Q: What does r2SCAN give for wurtzite Al0.83Sc0.17N with La on 2.08% of the cation sites (stress-free, one quasi-random Al39Sc8LaN48 cell, uniform polarization reversal through the layered hexagonal structure) (remark: not checked against measurements)?
A: The polarisation switching barrier is 181.7 meV per formula unit, the reaction energy of polarization switching, E_final − E_initial, without dopant rearrangement is 2.5 meV per formula unit and the P_s along c (ΔP/2) is 122.9 μC/cm².

Q: What does HSE06 on r2SCAN+rVV10 geometries give for La-doped wurtzite Al0.75Sc0.25N with La on 16.7% of cation sites (zero pressure, single Al28Sc12La8N48 SQS realization, lowest switching path found with all atoms free to move independently, 48 f.u.) (remark: not checked against measurements; the path passes a structure below both polar states)?
A: The polarisation switching barrier is 17.2 meV per formula unit.

Task: estimate the r2SCAN+rVV10 result for wurtzite GaN with Mg on 33.3% of the cation sites and Ta on 16.7% of the cation sites (stress-free, one quasi-random Ga24Mg16Ta8N48 cell, uniform polarization reversal through the layered hexagonal structure) (remark: not checked against measurements).
Answer: polarisation switching barrier 111.1 meV per formula unit, reaction energy of polarization switching, E_final − E_initial, without dopant rearrangement -7.6 meV per formula unit and P_s along c (ΔP/2) 117.9 μC/cm²

Q: What does PBEsol give for wurtzite GaN with Zn on 2.08% of the cation sites and O on 2.08% of the anion sites (stress-free, one quasi-random Ga47ZnN47O cell, lowest unconstrained path found for polarization reversal in 48 formula units) (remark: not checked against measurements)?
A: The polarisation switching barrier is 112.1 meV per formula unit.

Task: estimate the r2SCAN result for polar orthorhombic (Pca21) ZrO2 with Pb on 9.38% of the cation sites and compensating vacancies on 4.69% of the O sites (all stresses relaxed to zero, one SQS model Zr29Pb3O61, homogeneous (not domain-wall) switching with polar and spacer layers swapped) (remark: not checked against measurements).
Answer: polarisation switching barrier 46.1 meV per formula unit, reaction energy of polarization switching, E_final − E_initial, without dopant rearrangement 45.2 meV per formula unit and P_s along c (ΔP/2) 37.2 μC/cm²

Task: estimate the LDA result for Pca2_1 HfO2:Zr (50% of cation sites) with the dopants placed in successive adjacent cation planes perpendicular to the polar phase's c axis (zero stress, Hf16Zr16O64 supercell, lowest-energy unconstrained polarization switching path found for 32 formula units) (remark: not checked against measurements).
Answer: polarisation switching barrier 56.0 meV per formula unit

Task: estimate the r2SCAN result for polar o-ZrO2 co-doped on the cation sublattice with Y (12.5%) and Mo (6.25%) (all stresses relaxed to zero, one SQS model Zr26Y4Mo2O64, homogeneous (not domain-wall) switching with polar and spacer layers swapped) (remark: not checked against measurements).
Answer: polarisation switching barrier 13.8 meV per formula unit, reaction energy of polarization switching, E_final − E_initial, without dopant rearrangement 3.5 meV per formula unit and P_s along c (ΔP/2) 43.7 μC/cm²

Q: What does PBEsol give for wurtzite GaN with Be on 4.17% of the cation sites and O on 4.17% of the anion sites (stress-free, one quasi-random Ga46Be2N46O2 cell, lowest unconstrained path found for polarization reversal in 48 formula units) (remark: not checked against measurements)?
A: The polarisation switching barrier is 108.2 meV per formula unit.

Q: What does r2SCAN+rVV10 give for In-doped wurtzite Al0.83Sc0.17N with In on 12.5% of cation sites (no applied stress, one quasirandom Al34Sc8In6N48 supercell, single-domain homogeneous reversal by way of the h-BN-type structure) (remark: not checked against measurements)?
A: The polarisation switching barrier is 194.2 meV per formula unit, the reaction energy of polarization switching, E_final − E_initial, without dopant rearrangement is 3.2 meV per formula unit and the P_s along c (ΔP/2) is 121.5 μC/cm².

Q: What does LDA give for Gd-doped wurtzite GaN with Gd on 8.33% of cation sites ((0001) film, -2% biaxial strain, one Ga44Gd4N48 SQS, lowest-barrier unconstrained switching path found, 48 f.u.) (remark: not checked against measurements)?
A: The polarisation switching barrier is 107.8 meV per formula unit.

Task: estimate the PBEsol result for Si-doped polar orthorhombic (Pca2_1) HfO2 with Si on 3.12% of the cation sites and uncompensated vacancies on 3.12% of the O sites (stress-free, one Hf31SiO62 SQS, homogeneous ferroelectric reversal along the tetragonal-mediated path) (remark: not checked against measurements; the tetragonal structure is distorted).
Answer: polarisation switching barrier 64.3 meV per formula unit, reaction energy of polarization switching, E_final − E_initial, without dopant rearrangement 16.4 meV per formula unit and P_s along c (ΔP/2) 51.8 μC/cm²

Q: What does PBEsol give for Y- and F-doped o-HfO2 (Pca2₁), Y on 12.5% of cation sites and F on 6.25% of anion sites (cell relaxed to zero stress, single Hf28Y4O60F4 SQS, all units switched together through Pbcm, oxygen penetrating the cation planes) (remark: not checked against measurements)?
A: The polarisation switching barrier is 154.4 meV per formula unit, the reaction energy of polarization switching, E_final − E_initial, without dopant rearrangement is 9.6 meV per formula unit and the P_s along c (ΔP/2) is 63.5 μC/cm².

Task: estimate the HSE06 on r2SCAN+rVV10 geometries result for wurtzite AlN with Lu on 8.33% of the cation sites ((0001) film at -1% biaxial strain, one quasi-random Al44Lu4N48 cell, uniform polarization reversal through the layered hexagonal structure) (remark: not checked against measurements).
Answer: polarisation switching barrier 481.3 meV per formula unit

Task: estimate the PBEsol result for (Zn, Zr)-codoped w-AlN with Zn on 8.33% and Zr on 8.33% of cation sites (zero pressure, single Al40Zn4Zr4N48 SQS realization, lowest switching path found with all atoms free to move independently, 48 f.u.) (remark: not checked against measurements).
Answer: polarisation switching barrier 82.0 meV per formula unit

Q: What does HSE06 on r2SCAN+rVV10 geometries give for w-AlN:Sc with Sc at 25% of cation sites, located in every other (0001) cation plane (stress: 0, cell: Al36Sc12N48, polarization switching: homogeneous, path: via layered hexagonal) (remark: not checked against measurements)?
A: The polarisation switching barrier is 130.7 meV per formula unit.

Task: estimate the HSE06 on r2SCAN+rVV10 geometries result for polar orthorhombic (Pca21) HfO2 with V on 6.25% of the cation sites and N on 3.12% of the anion sites (stress-free, one quasi-random Hf30V2O62N2 cell, uniform polarization reversal through the tetragonal structure) (remark: not checked against measurements).
Answer: polarisation switching barrier 71.2 meV per formula unit

Task: estimate the PBEsol result for polar orthorhombic (Pca21) Hf0.5Zr0.5O2 with Mg on 3.12% of the cation sites and compensating vacancies on 1.56% of the O sites (+2% biaxially strained (001) film, disorder represented by a single Zr16Hf15MgO63 SQS, concerted polarization flip via Pbcm as the oxygens pass between cations from one side of their plane to the other) (remark: not checked against measurements).
Answer: polarisation switching barrier 150.8 meV per formula unit, reaction energy of polarization switching, E_final − E_initial, without dopant rearrangement 0.5 meV per formula unit and P_s along c (ΔP/2) 68.7 μC/cm²

Task: estimate the r2SCAN+rVV10 result for polar orthorhombic (Pca21) Hf0.5Zr0.5O2 with Ge on 6.25% of the cation sites ((111) film at +2% biaxial strain, one quasi-random Hf15Zr15Ge2O64 cell, lowest unconstrained path found for polarization reversal in 32 formula units) (remark: not checked against measurements).
Answer: polarisation switching barrier 18.9 meV per formula unit

Task: estimate the HSE06 on r2SCAN+rVV10 geometries result for charge-compensated Al/Ti co-doped polar orthorhombic Hf0.5Zr0.5O2 (Pca2_1) with Al on 12.5% and Ti on 6.25% of cation sites and vacancies on 3.12% of O sites (all stresses relaxed to zero, one SQS model Hf13Zr13Al4Ti2O62, homogeneous (not domain-wall) switching with polar and spacer layers swapped) (remark: not checked against measurements; a more distorted form of the stress-free polar phase is lower).
Answer: polarisation switching barrier 36.1 meV per formula unit

Task: estimate the r2SCAN+rVV10 result for (Zn, Zr)-codoped w-GaN with Zn on 4.17% and Zr on 4.17% of cation sites (no applied stress, one quasirandom Ga44Zn2Zr2N48 supercell, single-domain homogeneous reversal by way of the h-BN-type structure) (remark: not checked against measurements).
Answer: polarisation switching barrier 427.0 meV per formula unit, reaction energy of polarization switching, E_final − E_initial, without dopant rearrangement 1.1 meV per formula unit and P_s along c (ΔP/2) 131.4 μC/cm²

Task: estimate the HSE06 on r2SCAN+rVV10 geometries result for wurtzite GaN with Zn on 16.7% of the cation sites and Ta on 8.33% of the cation sites (stress-free, one quasi-random Ga36Zn8Ta4N48 cell, lowest unconstrained path found for polarization reversal in 48 formula units) (remark: not checked against measurements).
Answer: polarisation switching barrier 100.9 meV per formula unit

Task: estimate the PBEsol result for La-doped wurtzite AlN with La on 8.33% of cation sites ((0001) film, -1% biaxial strain, one Al44La4N48 SQS, lowest-barrier unconstrained switching path found, 48 f.u.) (remark: not checked against measurements).
Answer: polarisation switching barrier 57.2 meV per formula unit

Q: What does r2SCAN give for Be/O co-substituted wurtzite AlN (4.17% of cation sites Be, 4.17% of anion sites O) (zero pressure, single Al46Be2N46O2 SQS realization, lowest switching path found with all atoms free to move independently, 48 f.u.) (remark: not checked against measurements)?
A: The polarisation switching barrier is 88.2 meV per formula unit.

Q: What does r2SCAN+rVV10 give for charge-compensated Y/Si co-doped polar orthorhombic ZrO2 (Pca2_1) with Y on 12.5% and Si on 6.25% of cation sites and vacancies on 3.12% of O sites (zero pressure, single Zr26Y4Si2O62 SQS realization, lowest switching path found with all atoms free to move independently, 32 f.u.) (remark: not checked against measurements)?
A: The polarisation switching barrier is 73.7 meV per formula unit.

Q: What does r2SCAN give for polar o-ZrO2 co-doped on the cation sublattice with Ca (3.12%) and Ta (6.25%) (all stresses relaxed to zero, one SQS model Zr29Ta2CaO64, homogeneous (not domain-wall) switching with polar and spacer layers swapped) (remark: not checked against measurements; the band's highest image may be no saddle; another path to the same state is lower)?
A: The polarisation switching barrier is 69.0 meV per formula unit.

Q: What does r2SCAN+rVV10 give for polar orthorhombic (Pca21) Hf0.5Zr0.5O2 with Y on 6.25% of the cation sites and compensating vacancies on 1.56% of the O sites ((001) film with ε_xx = ε_yy = -2% in the film plane, one Hf15Zr15Y2O63 SQS supercell, all polar units switched together via the tetragonal phase) (remark: not checked against measurements)?
A: The polarisation switching barrier is 44.9 meV per formula unit, the reaction energy of polarization switching, E_final − E_initial, without dopant rearrangement is 18.5 meV per formula unit and the P_s along c (ΔP/2) is 54.1 μC/cm².

Q: What does PBEsol give for polar orthorhombic (Pca21) HfO2 ((101) film at +1% biaxial strain, uniform polarization reversal with oxygen crossing the cation planes, through Pbcm) (remark: not checked against measurements)?
A: The polarisation switching barrier is 187.7 meV per formula unit and the P_s along c (ΔP/2) is 68.8 μC/cm².

Task: estimate the r2SCAN result for polar orthorhombic (Pca21) Hf0.5Zr0.5O2 with Gd on 6.25% of the cation sites and compensating vacancies on 1.56% of the O sites (-2% biaxially strained (001) film, disorder represented by a single Hf15Zr15Gd2O63 SQS, concerted polarization flip via Pbcm as the oxygens pass between cations from one side of their plane to the other) (remark: not checked against measurements).
Answer: polarisation switching barrier 141.6 meV per formula unit, reaction energy of polarization switching, E_final − E_initial, without dopant rearrangement 3.1 meV per formula unit and P_s along c (ΔP/2) 66.1 μC/cm²

Q: What does HSE06 on r2SCAN+rVV10 geometries give for polar orthorhombic (Pca21) ZrO2 with Gd on 6.25% of the cation sites and compensating vacancies on 1.56% of the O sites ((001) film at 0% biaxial strain, one quasi-random Zr30Gd2O63 cell, uniform polarization reversal through the tetragonal structure) (remark: not checked against measurements)?
A: The polarisation switching barrier is 27.2 meV per formula unit.

Task: estimate the PBEsol result for charge-compensated Al/Y co-doped polar orthorhombic Hf0.5Zr0.5O2 (Pca2_1) with Al on 3.12% and Y on 3.12% of cation sites and vacancies on 1.56% of O sites (cell relaxed to zero stress, single Hf15Zr15AlYO63 SQS, all units switched together through Pbcm, oxygen penetrating the cation planes) (remark: not checked against measurements).
Answer: polarisation switching barrier 135.8 meV per formula unit, reaction energy of polarization switching, E_final − E_initial, without dopant rearrangement 0.1 meV per formula unit and P_s along c (ΔP/2) 69.8 μC/cm²

Q: What does PBEsol give for Ta- and N-doped o-Hf0.5Zr0.5O2 (Pca2₁), Ta on 6.25% of cation sites and N on 3.12% of anion sites (stress-free, one Hf15Zr15Ta2O62N2 SQS, homogeneous ferroelectric reversal along the tetragonal-mediated path) (remark: not checked against measurements)?
A: The polarisation switching barrier is 59.1 meV per formula unit, the reaction energy of polarization switching, E_final − E_initial, without dopant rearrangement is -1.1 meV per formula unit and the P_s along c (ΔP/2) is 54.4 μC/cm².

Task: estimate the r2SCAN+rVV10 result for polar orthorhombic (Pca21) ZrO2 with Y on 6.25% of the cation sites and compensating vacancies on 1.56% of the O sites ((111) film with ε_xx = ε_yy = -3% in the film plane, one Zr30Y2O63 SQS supercell, all polar units switched together via the tetragonal phase) (remark: not checked against measurements; the path passes a structure below both polar states).
Answer: polarisation switching barrier 19.0 meV per formula unit